Calculated properties

Within HISS, oxygen interstitial defect in a-In-Ga-O, In/Ga = 2/1 (at a site where it rests at charge 0 as a peroxide ion, with O bonded to Ga at 2.14 Å, In at 2.24 Å, In at 2.44 Å, and O bonded to Ga at 2.05 Å, In at 2.23 Å, In at 2.40 Å, In at 2.63 Å) (remark: a learned potential made the glass; not checked against measurements, and a related check on crystals missed; a single hole may be bound too weakly; one site in one model) is found to have an E_c − ε(0/−1) of 1.35 eV, an E_c − ε(−1/−2) of 2.10 eV, an ε(0/−1) − E_v of 2.12 eV and an ε(−1/−2) − E_v of 1.38 eV.

Within r2SCAN-D4/SMD//B3LYP-D4 with no outer waters and a literature proton hydration energy, the addition of H2O to aqueous [Sb(OH)3] with loss of H⁺ to form [Sb(OH)4]⁻ (remark: the same calculation in ωB97M-V/SMD missed its lab check; the method's mean absolute error on like measurements is 4.0 log units) is found to have a negative base-10 logarithm of the acid dissociation constant at 25 °C of 15.9.

Within ωB97X-D3(BJ), gaseous ZrF2(OH)2 (name: difluorodihydroxozirconium) is found to have a ZPVE of 0.783 eV, a lowest harmonic frequency of 163 cm^-1 and a maximum harmonic vibrational wavenumber of 4018 cm^-1.

Within LAK on r2SCAN geometries, an O atom (neighbours Zn at 1.89 Å (which has 3 O), Zn at 1.95 Å (4 O), In at 2.14 Å (5 O); 3.33 Å from the defect) at an O vacancy (charge +1; the missing O was bonded to 1 In, 1 Ga and 2 Zn; nearest metals Zn at 1.8 Å, Zn at 2.1 Å, In at 2.1 Å, Ga at 2.4 Å and Zn at 3.5 Å) in amorphous In-Ga-Zn oxide (In:Ga:Zn = 1:1:2) (remark: not checked against measurements; a learned potential made the glass; it may ionize in a larger cell; this form is never the stable one in HSE06) is found to have a ¹⁷O isotropic hyperfine coupling constant of -45.3 MHz, a ¹⁷O HFC tensor principal value of least magnitude of -36.2 MHz, a principal ¹⁷O HFCC (middle in magnitude) of -36.4 MHz and an oxygen-17 principal hyperfine parameter A of largest magnitude of -63.2 MHz.